DFT results

Compound  Space group  System  Method  Remark  Result
gaseous WF3Cl  -  name: chlorotrifluorotungsten  ωB97M-V//ωB97X-D3(BJ)  a ground state's spin is unsure  W 5d component of the MO emptied upon vertical ionization 68 %; W 6s component of the MO emptied upon vertical ionization 22 %; F 2p component of the MO emptied upon vertical ionization 5 %; RMS radius of the orbital vacated by vertical ionization 1.4 Å
a-InGaZnO4  -  O atom (of a hydroxyl; neighbours Ga at 1.98 Å (which has 5 O), In at 2.20 Å (6 O), Zn at 2.30 Å (5 O); H at 0.969 Å; 0.97 Å from the defect) at interstitial H (charge +1; as a hydroxyl; nearest metals Zn at 2.5 Å, Ga at 2.5 Å, In at 2.6 Å, Zn at 2.6 Å and In at 2.9 Å)  LAK ΔSCF on r2SCAN geometries  a learned potential made the glass; includes a lasting rearrangement of the glass; without the cell's charged background, about 0.2 eV higher per unit of positive charge  O 1s XPS binding energy shift vs. the mean over O atoms in the defect-free film 1.77 eV
dissociation of Mo(N(CH3)2)4* into Mo(CH3NCH2)(N(CH3)2)3* and H* on Mo(110) with 14.3 preadsorbed Si atoms per nm²  -  1.75 nm² cell  rev-vdW-DF2  this method missed its lab check on clean surfaces' barriers; an adsorbed state may be short-lived; the surface itself rearranges  Ea,rev (from separately adsorbed products) 2.26 eV
the gas-phase dissociative ionization e⁻ + Al(O)Me → AlMe⁺ + O + 2 e⁻  -  -  PBE0-D3(BJ)//ωB97X-D3(BJ)  not checked against measurements  minimum energy thermochemically required for the reaction at 0 K 12.70 eV
β-Si3N4(0001) with 6.0 NH2 and 6.0 NH per nm²  -  band of the wag of NH2 bonded to Hf and Si (mixed with the twist of NH2 bonded to Hf and Si; the highest in wavenumber of 3 such; one mode per cell) at the reacting site before the step N-HfCl3* + NH3 → N-HfCl2(NH2)* + HCl (earlier: HfCl4 binds at N-H and loses Cl as HCl), 1.5 nm² cell  r2SCAN+rVV10  not checked against measurements  out-of-plane IR intensity per cell 35 km/mol
tungsten disilicide (WSi2)  I4/mmm, No. 139  W-site Mg at a (110) planar stacking fault (SF), with a shift of 1/4[1-11]  PBEsol on r2SCAN geometries  not checked against measurements  ΔE_seg (site adjacent to the fault plane, nearest position, negative = segregation favored) 0.088 eV; E_seg at the most stable site near the fault, negative for binding -0.207 eV
diffusion of the O vacancy along the (101) twin boundary in monoclinic HfO2  -  charge +2  DD-PBE0  not checked against measurements; no finite-size charge correction  barrier height for diffusive migration along [010] 1.32 eV; barrier height for diffusive migration along [-101] 0.88 eV; migration barrier along the easiest direction, referenced to bulk 0.04 eV
single Ru atom adsorbed on a suspended 2H-MoTe2 monolayer  -  -  r2SCAN+rVV10  the same atoms are lower as another defect; such values missed their lab check  E(+/0) - E_VBM 0.17 eV; E_CBM - E(+/0) 1.00 eV; vacuum-referenced (+1/0) charge transition level -4.90 eV; E(0/-) - E_VBM 1.08 eV; E_CBM - E(0/-) 0.10 eV; vacuum-referenced (0/-1) charge transition level -4.00 eV
cation-codoped polar orthorhombic HfO2 containing La (6.25% of cation sites) and Mo (3.12% of cation sites)  -  stress-free, one quasi-random Hf29La2MoO64 cell, single domain, axis 1 the long one and 3 along the polarization as counted from fluorite  r2SCAN+rVV10  not checked against measurements  C44 91 GPa; C55 85 GPa; C66 123 GPa
dipolar dissociation (DD) channel e⁻ + GeHCl → H⁻ + [GeCl]⁺ + e⁻ (gas phase)  -  -  CCSD(T)//ωB97X-D3(BJ)  not checked against measurements  minimum energy thermochemically required for the reaction at 0 K 9.45 eV
AuCu3-type YIn3  Pm-3m, No. 221  -  r2SCAN+SOC  not checked against measurements  Fermi surface area (both spin channels included) 26.8 Å⁻²; Fermi velocity averaged over the Fermi surface 9.53 ×10⁵ m/s; density of states at the Fermi level 0.501 states/(eV atom)
α-germanium  -  F(Ge) center  r2SCAN with HSE06 band edges  a further charge may be stable; this method missed its lab check  highest stable charge q 0.00 e